[PET-OMAD-S (machine-learned potential)] tetragonal PtAlO4 in No. 113: energy relative to the ordered I41md structure = 2.118 meV atom⁻¹
[r2SCAN] tetragonal TiVO4 in No. 113 (remark: doubtful: it includes the strain energy of another functional's geometry): energy relative to the ordered I41md structure = 5.477 meV atom⁻¹